Calculated properties

r2SCAN+rVV10 run on LaCuSe2 [P2_1/c, no. 14] finished: bulk elastic modulus = 70 GPa
r2SCAN run on DyCo3Ga2 [P6/mmm, no. 191] finished: bulk elastic modulus = 134 GPa
r2SCAN run on SrAu4Sn6 [I-42m] finished: bulk elastic modulus = 67 GPa
r2SCAN run on SrNiCuAl5 [Imm2, no. 44] finished: bulk elastic modulus = 84 GPa
r2SCAN+rVV10 run on InGaBi2 [I-42d, no. 122] finished: bulk elastic modulus = 42 GPa
r2SCAN run on α-Mg2V2O7 finished: bulk elastic modulus = 102 GPa
r2SCAN+U+rVV10 run on CoAsO4 [C2/m, no. 12] finished: bulk elastic modulus = 89 GPa
r2SCAN+U run on InWO4 [P21/c] finished: bulk elastic modulus = 209 GPa
r2SCAN run on Ta2PtC [R-3m, no. 166] finished: bulk elastic modulus = 268 GPa
r2SCAN run on SrMnSn [P4/nmm, no. 129] finished: bulk elastic modulus = 42 GPa
r2SCAN run on GdFe4Al8 [I4/mmm] finished: bulk elastic modulus = 118 GPa
r2SCAN run on SrCaGe4 [Immm, no. 71] finished: bulk elastic modulus = 48 GPa
r2SCAN+rVV10 run on MnPS3 [R-3, no. 148] finished: bulk elastic modulus = 32 GPa
r2SCAN run on Nd3NiGaSe7 [P6_3, no. 173] finished: bulk elastic modulus = 52 GPa
r2SCAN+rVV10 run on C4H8CuN4O8 [C2/c, no. 15] finished: bulk elastic modulus = 29 GPa
r2SCAN run on PdAu2Al6 [Immm, no. 71] finished: bulk elastic modulus = 118 GPa